Calculated properties

[r2SCAN] S8 Sn1 Ti4 (R-3m, rhombohedral): mean Bader basin volume (Ti) = 9.0 Å³, mean Bader basin volume (Sn) = 21.2 Å³, mean Bader basin volume (S) = 27.2 Å³
[r²SCAN+rVV10] As3 H5 O10 (P-1, triclinic): mean Bader basin volume (H) = 1.5 Å³, mean Bader basin volume (As) = 6.8 Å³, mean Bader basin volume (O) = 15.0 Å³
[r²SCAN+rVV10] Ag1 Br6 K2 Sn1 (I4/m, tetragonal): mean Bader basin volume (K) = 24.5 Å³, mean Bader basin volume (Ag) = 18.5 Å³, mean Bader basin volume (Sn) = 18.5 Å³, mean Bader basin volume (Br) = 38.6 Å³
[r²SCAN+rVV10] H2 O6 P2 Th1 (P-3m1, trigonal): mean Bader basin volume (Th) = 18.6 Å³, mean Bader basin volume (H) = 10.2 Å³, mean Bader basin volume (P) = 3.6 Å³, mean Bader basin volume (O) = 18.0 Å³
[r²SCAN+rVV10] Cl7 Nb3 S1 (P3m1, trigonal): mean Bader basin volume (Nb) = 12.9 Å³, mean Bader basin volume (S) = 24.1 Å³, mean Bader basin volume (Cl) = 25.7 Å³
[r²SCAN+rVV10] C5H4N2O3S2 (P-1, triclinic): mean Bader basin volume (C) = 7.3 Å³, mean Bader basin volume (H) = 2.5 Å³, mean Bader basin volume (O) = 16.4 Å³, mean Bader basin volume (N) = 15.9 Å³, mean Bader basin volume (S) = 21.5 Å³
[r²SCAN+rVV10] Nb2PtSe2S4 (C2/m): mean Bader basin volume (Pt) = 19.0 Å³, mean Bader basin volume (Nb) = 12.1 Å³, mean Bader basin volume (Se) = 25.2 Å³, mean Bader basin volume (S) = 22.3 Å³
[r2SCAN] Cu1 Lu1 O3 (Pnma, orthorhombic): mean Bader basin volume (Lu) = 11.3 Å³, mean Bader basin volume (Cu) = 8.0 Å³, mean Bader basin volume (O) = 11.6 Å³
[r2SCAN] YRuRhGa2 (I-4m2): mean Bader basin volume (Y) = 15.7 Å³, mean Bader basin volume (Ru) = 21.1 Å³, mean Bader basin volume (Rh) = 20.6 Å³, mean Bader basin volume (Ga) = 15.8 Å³
[r²SCAN+rVV10] Ba2 Cl17 P1 Zr6 (I4/m, tetragonal): mean Bader basin volume (Ba) = 27.3 Å³, mean Bader basin volume (Zr) = 13.4 Å³, mean Bader basin volume (P) = 21.8 Å³, mean Bader basin volume (Cl) = 29.3 Å³
[r²SCAN+rVV10] Cl1 Cu1 Hg1 S1 (Pmma, orthorhombic): mean Bader basin volume (Cu) = 14.5 Å³, mean Bader basin volume (Hg) = 24.0 Å³, mean Bader basin volume (S) = 23.0 Å³, mean Bader basin volume (Cl) = 27.0 Å³
[r2SCAN] VNiZn2 (P4mm): mean Bader basin volume (V) = 11.1 Å³, mean Bader basin volume (Ni) = 13.0 Å³, mean Bader basin volume (Zn) = 13.5 Å³